DFT results

Task: estimate the HSE06 on r2SCAN geometries result for an O atom (bonded to 2 In and 2 Zn; to 2 In and 1 Zn without the defect; 3.09 Å from the defect) at an O vacancy (charge 0; the missing O was bonded to 2 In, 1 Ga and 1 Zn; nearest metals Ga at 1.6 Å, In at 1.8 Å, Zn at 2.3 Å, In at 2.7 Å and In at 3.5 Å) in amorphous oxide with a metal composition of In:Ga:Zn = 5:1:6 (remark: such values missed their lab check; a learned potential made the glass).
Answer: quadrupole coupling C_Q of ¹⁷O -4.35 MHz

Q: What does r2SCAN on r2SCAN+rVV10 geometries give for a Br atom (bonded to Hf; accepting an H bond from O; one of 4 alike) of intact adsorbed HfBr4 on SiO₂ (amorphous, 4.1 surface OH per nm²) (coverage 0.69 per nm²) (remark: one small patch, and a learned potential made the glass; the surface is metastable, as it has a lower form)?
A: The Bader charge of Br (ground state) is -0.62 e, the Bader charge of Br (with the core hole, counting its charge) is 0.08 e, the adsorbate's gain of Bader electrons with the core hole (which overstates the charge transfer) is 0.11 and the range of the initial-state Br 3d5/2 shifts over the like atoms (highest less lowest) is 0.11 eV.

Q: What does rev-vdW-DF2 give for adsorbed C₂H₂ on Ni(111) (remark: this method missed its lab check)?
A: The adsorption energy (negative if bound) is -2.83 eV and the formation energy (against CH4(g) and H2(g)) is 1.68 eV.

Task: estimate the RPBE ΔSCF on r2SCAN+rVV10 geometries result for a C atom (in CO; bonded to O, and to 3 Ru of the surface; one of 2 alike) of reacted Cr(CO)6 (split into C4CrO4 (on Ru) and 2 × CO (on Ru)) on bare Ru(0001) slab (coverage 0.99 per nm²) (remark: its lab check passed, but had no case like this; other products may be lower).
Answer: core-level C 1s binding energy (from the Fermi level, calibrated to one measured line) 284.98 eV

Task: estimate the DFT-PBEsol result for perovskite (SrTiO₃)_4 containing 1 substitutional Hf at Ti positions ((001) film at 0% biaxial strain, space group P1, pseudocubic axes a ≤ b, single domain at 0 K and fixed strain) (remark: the same calculation in r2SCAN+rVV10 missed its lab check; for one orientation of the dopants; the cell is polar, so this may be a frozen ferroelectric's response; omits the quantum motion that keeps real SrTiO3 non-polar).
Answer: permittivity between fields of ±1 MV/cm (normal to the film) 54.2, polarization induced by 1 MV/cm (normal to the film, in the stiffer sense) 4.17 μC/cm² and energy density stored at 1 MV/cm (normal to the film, in the stiffer sense) 2.04 J/cm³

Q: What does CCSD(T)//ωB97X-D3(BJ) give for the gas-phase dissociation AlMeCl2 → AlMeCl + Cl (remark: not checked against measurements)?
A: The bond dissociation energy at 0 K is 5.12 eV.

Task: estimate the binary-encounter-Bethe (BEB) theory on Hartree-Fock orbitals with an ωB97M-V threshold result for gaseous IrClBr (name: bromochloroiridium) (remark: not checked against measurements; Hartree-Fock's electronic state may differ from DFT's).
Answer: total electron-impact ionization cross section at 10 eV 0.00389 Å², total electron-impact ionization cross section at 12 eV 0.218 Å², total electron-impact ionization cross section at 15 eV 1.70 Å², total electron-impact ionization cross section at 20 eV 4.56 Å², total electron-impact ionization cross section at 30 eV 8.24 Å² and total electron-impact ionization cross section at 50 eV 11.1 Å²

Task: estimate the DFT-r2SCAN result for a vacancy of Al in alpha-Al2O3 [R-3c] (in its lowest form at each charge) (remark: the supercell may bias an open shell's anisotropy; not checked against measurements).
Answer: lowest principal value of the elastic dipole (positive if it expands the crystal) (charge -1, Fermi level at the valence band top) 3.0 eV, middle principal value of the elastic dipole (positive if it expands the crystal) (charge -1, Fermi level at the valence band top) 6.7 eV and highest principal value of the elastic dipole (positive if it expands the crystal) (charge -1, Fermi level at the valence band top) 6.7 eV

Task: estimate the HSE06 on r2SCAN geometries result for a Ga atom (bonded to 4 O at 1.82 to 1.94 Å) in a-InGaZnO₄ cooled at a rate of 270 × 10¹² K/s (defect-free, quenched sample 2) (remark: such values missed their lab check; a learned potential made the glass).
Answer: quadrupole coupling C_Q of ⁷¹Ga 21.4 MHz

Task: estimate the DFT-PBEsol result for MgPd2 [Pnma] (r2SCAN structure, axes b < a < c).
Answer: mean Fermi velocity 7.22 ×10⁵ m/s

Q: What does DFT-PBEsol give for S replacing Sc at the coincidence heterointerface of Al₃Sc(111) and the Ti-terminated (111) face of TiN (one solute atom per 0.87 nm², matched at 1:4 surface cells, rotated by 0°, TiN strained by -3.4% and -3.4%) (remark: not checked against measurements; an idealized interface, with no sites tried inside the TiN)?
A: The segregation energy from a substitutional site in bulk Al3Sc (negative if bound) (most stable site) is -2.31 eV.

Q: What does r2SCAN ΔSCF give for O on As's site next to interstitial H in zinc-blende GaAs [F-43m] (charge +2, atom: Ga with 1 O at 2.05 Å and 3 As at 2.42 to 2.50 Å, 2.1 Å from the defect) (remark: such values missed their lab check, which had only other elements; one k-point can split like atoms by about 0.3 eV)?
A: The core-level Ga 2p binding-energy shift (relative to the perfect crystal) is 0.88 eV, the initial-state part of the Ga 2p shift (relative to the perfect crystal) is 0.68 eV and the final-state (screening) part of the Ga 2p shift (relative to the perfect crystal) is 0.20 eV.

Task: estimate the RPBE//r2SCAN+rVV10 result for the etch step *AlBr + *Br → AlBr2(g) (the Al is an adatom, and takes Br from the terrace) on NiAl(110) with 4.3 Br per square nanometre adsorbed on its terrace (0.92 nm² cell) (remark: not checked against measurements).
Answer: reaction energy (to the adsorbed products, before desorption) -0.34 eV and reaction energy (to the adsorbed product in its lowest form found) -0.34 eV

Task: estimate the transition-state theory on RPBE//r2SCAN+rVV10 result for the etch step (*Ge)2(*SiH)Ge(OH) + H2O(g) → (*Ge)2Ge(OH)2 + *SiH2 (H2O breaking the Ge-Si dimer bond) on Si0.5Ge0.5(100)-(2×1), with one H on each dimer atom (1.22 nm² cell) (remark: r2SCAN+rVV10 missed its lab check on barriers; one random arrangement of the alloy).
Answer: log10 of the rate of crossing the barrier in s⁻¹ (from the gas at 1 Torr, per free site, 25 °C) -21.3, log10 of the rate of crossing the barrier in s⁻¹ (from the gas at 1 Torr, per free site, 250 °C) -11.1 and log10 of the rate of crossing the barrier in s⁻¹ (from the gas at 1 Torr, per free site, 600 °C) -5.6

Q: What does HSE06 on r2SCAN geometries give for an O atom (neighbours Ga at 1.92 Å (which has 5 O), Zn at 2.01 Å (4 O), In at 2.15 Å (6 O); 2.89 Å from the defect) at an O vacancy (charge +1; the missing O was bonded to 1 In, 1 Ga and 1 Zn; nearest metals In at 1.5 Å, Zn at 2.1 Å, Zn at 2.8 Å, Ga at 3.2 Å and Ga at 3.4 Å) in amorphous oxide with a metal composition of In:Ga:Zn = 4:2:3 (remark: a learned potential made the glass; this form is never the stable one in HSE06)?
A: The net s spin on the atom (in its PAW sphere) is 0.007 electrons and the net p spin on the atom (in its PAW sphere) is 0.050 electrons.

Q: What does optB88-vdW//rev-vdW-DF2 give for the deposition of TaSi₂(s) from TaF₅(g) and 39/4 SiH₂Cl₂(g), releasing 5/4 SiF₄(g), 13/2 SiHCl₃(g) and 13/2 H₂(g) (remark: this method missed its lab check, putting depositions too far uphill)?
A: The electronic reaction energy is -2.54 eV, the reaction free energy with each gas at 1 bar (200 °C) is -3.85 eV, the reaction free energy with each gas at 1 bar (300 °C) is -4.07 eV and the reaction free energy with each gas at 1 bar (400 °C) is -4.31 eV.

Q: What does RPBE//rev-vdW-DF2 give for SiI₃N(C(CH₃)(NCH(CH₃)₂))(CH(CH₃)₂) on the Co/Si-terminated CoSi(100) surface (remark: the same calculation in rev-vdW-DF2 missed its lab check; an adsorbate has partly split; a lower, chelated state may have been missed)?
A: The adsorption energy (negative if bound) is -0.17 eV and the formation energy (against CH4(g), NH3(g), SiH4(g), HI(g) and H2(g)) is 6.34 eV.

Q: What does r2SCAN+rVV10 give for a vacuum-separated HfO₂ (111) slab containing 5 cation planes and constructed from the nonpolar orthorhombic structure (space group Pbcn) (indexed on a 4.9 × 5.7 × 5.2 Å cell, at -1.5% biaxial strain, bare) (remark: this method missed its lab check; the film left that phase as it relaxed, and what it became depends on the search)?
A: The change from the bulk in the spacing between cation layers 1 and 2 (counted from the surface, mean of both faces) is -6.7 % and the change from the bulk in the spacing between cation layers 2 and 3 (counted from the surface, mean of both faces) is -6.6 %.

Task: estimate the DFT-r2SCAN result for P replacing Al at the coincidence heterointerface of Al₃Sc(111) and the Ta-terminated (0001) face of WC-prototype TaN (most stable site, one solute atom per 0.87 nm², matched at 1:4 surface cells, rotated by 0°, TaN strained by -1.6% and -1.6%) (remark: an idealized interface, with no sites tried inside the TaN).
Answer: shortest P-Ta distance from the solute 2.61 Å, shortest P-Al distance from the solute 2.81 Å, shortest P-Sc distance from the solute 2.83 Å, shortest P-N distance from the solute 3.52 Å and Voronoi volume of the P solute 17.3 Å³

Task: estimate the RPBE at r2SCAN's lattice result for Nᵢ in wurtzite GaN [P6₃mc] (charge +1, Cs symmetry, local vibrational mode: the 2nd highest of 2, in a phonon gap) (remark: its lab check passed, but had no case like this).
Answer: harmonic wavenumber 394 cm-1

Q: What does r2SCAN+rVV10 give for a surface N atom (bonded to H and 2 Si; donating an H bond to N; 1.7 Å below the adsorbate-free surface's top heavy atom) beside reacted CF3COOH (split into C2F3O2 (on Si) and H (on N)) on amorphous Si₃N₄ (NH₂: 4.3 nm⁻², NH: 4.3 nm⁻²) (coverage 0.86 per nm²) (remark: one small patch, and a learned potential made the glass; the surface is metastable, as it has a lower form; other products may be lower)?
A: The bond length N-H is 1.01 Å, the shortest bond length N-Si is 1.69 Å, the longest bond length N-Si is 1.71 Å and the hydrogen-bond length from H to its acceptor (donated to N) is 2.06 Å.

Q: What does RPBE//rev-vdW-DF2 give for the reaction Rh(EtCp)* → Rh* + (EtCp)* on Rh(211) (remark: this method puts whole depositions too far uphill)?
A: The reaction energy (each species adsorbed separately) is 0.12 eV.

Task: estimate the optB88-vdW//rev-vdW-DF2 result for the decomposition of adsorbed Al(CH₃CH(CH₃)O)(C₂H₅) to adsorbed Al(C₂H₅) and CH₃CH(CH₃)O fragments on the Al-terminated (110) surface of γ-TiAl (remark: the same calculation in rev-vdW-DF2 missed its lab check).
Answer: activation barrier from the adsorbed reactant 0.54 eV

Q: What does DFT-r2SCAN give for wurtzite AlN with Mg on 12.5% of the cation sites and Hf on 12.5% of the cation sites (stress-free, one quasi-random Al36Mg6Hf6N48 cell)?
A: The static permittivity perpendicular to c (at fixed strain) is 8.63 and the static permittivity along c (at fixed strain) is 11.93.

Q: What does DFT-r2SCAN give for a Ga atom (with a share of the trapped electrons; neighbours O at 1.94, 2.01 and 2.02 Å; nearest metal Zn at 2.72 Å; 1.62 Å from the defect) at an O vacancy (charge 0; the missing O was bonded to 1 Ga and 3 Zn; nearest metals Ga at 1.6 Å, Zn at 1.8 Å, Zn at 2.5 Å, Zn at 2.7 Å and Ga at 3.6 Å) in amorphous Ga-Zn-O with Ga:Zn = 1:1 (remark: a learned potential made the glass)?
A: The gain of s electrons in the atom's sphere (relative to the same atom without the defect) is 0.18.

Q: What does transition-state theory on rev-vdW-DF2//r2SCAN+rVV10 give for the reaction RuCp2 → C10H9Ru* + H* (by C-H scission; RuCp2 = bis(cyclopentadienyl)ruthenium) at a full inhibitor layer of aniline (bound by aniline → C6H6N* + ½ H2; 5.4 per nm²), less one molecule per cell, on bare Cu(111) (1.48 nm² cell, gas at 10 Pa) (remark: not checked against measurements; a higher saddle may lie on the way; assumes that the H is carried off; with estimated vibrations)?
A: The log10 of the net rate per site in s⁻¹, ignoring competing reactions (150 °C) is -36.2, the log10 of the net rate per site in s⁻¹, ignoring competing reactions (250 °C) is -29.2 and the log10 of the net rate per site in s⁻¹, ignoring competing reactions (350 °C) is -24.4.

Q: What does a collision-limit estimate on ωB97M-V//PBE0-D3(BJ) give for the gas-phase reaction SiH3(NEtMe) → SiH3 + NEtMe (remark: not checked against measurements)?
A: The log10 of an upper bound on the high-pressure rate constant in s⁻¹ (200 °C) is -22.5, the log10 of an upper bound on the high-pressure rate constant in s⁻¹ (300 °C) is -15.3 and the log10 of an upper bound on the high-pressure rate constant in s⁻¹ (400 °C) is -10.3.

Q: What does DFT-r2SCAN give for Ti impurity at the Sigma 3 (111) symmetric tilt boundary about [11̄0] in bcc W (most stable interstitial site, one solute atom per 0.70 nm²) (remark: this method missed its lab check)?
A: The segregation energy from a substitutional site in bulk W (negative if bound) is 1.14 eV.

Q: What does transition-state theory on r2SCAN+rVV10 give for the reaction SiH4(g) → SiH3* + H* (dissociative adsorption) at two neighbouring atoms of a step's edge (bare Si and bare Si) on otherwise H-passivated Si(001)-2×1 surface with non-rebonded SB steps (4.73 nm² cell) (remark: this method missed its lab check on barriers; a spin crossing wasn't calculated)?
A: The log10 of the rate of crossing the barrier in s⁻¹ (from the gas at 1 Torr, per free site, 400 °C) is 2.6, the log10 of the rate of crossing the barrier in s⁻¹ (from the gas at 1 Torr, per free site, 600 °C) is 2.6, the log10 of the rate of crossing the barrier in s⁻¹ (from the gas at 1 Torr, per free site, 800 °C) is 2.7, the log10 of the rate of crossing the barrier in s⁻¹ (from the gas at 1 Torr, per free site, 1000 °C) is 2.8 and the log10 of the rate constant of crossing the barrier in s⁻¹ (from the adsorbed state, 400 °C) is 9.8.

Q: What does DFT-r2SCAN give for Zr_Si in sinoite (Si₂ON₂) (remark: the spin is unsure)?
A: The unpaired electrons (charge +1) is 1, the unpaired electrons (charge 0) is 0.0 and the unpaired electrons (charge -2) is 0.0.

Q: What does B3LYP-D4/C-PCM give for the second transition state in the aqueous cleavage of the Si-N bond of SiF3-N(SiH3)2 (a cluster model of silicon nitride) by HO2⁻ (keeping its O-O bond) (3 further explicit waters, etchant at 1 mol/L, associative path; at this point: Si-O forms)?
A: The Si-N distance (bond to the leaving group) is 1.768 Å, the magnitude of the imaginary frequency is 67 cm-1, the Si-O distance (forming bond) is 2.823 Å and the angle between the forming bond and the bond to the leaving group is 83 degrees.

Task: estimate the DFT-r2SCAN result for the 12 Zn atoms in amorphous In-Ga-Zn oxide (In:Ga:Zn = 1:4:1) (defect-free, quenched sample 2) (remark: not checked against measurements; a learned potential made the glass).
Answer: standard deviation over atoms of the initial-state Zn 1s shift 0.25 eV, lowest initial-state Zn 1s binding-energy shift (relative to their mean) -0.39 eV and highest initial-state Zn 1s binding-energy shift (relative to their mean) 0.40 eV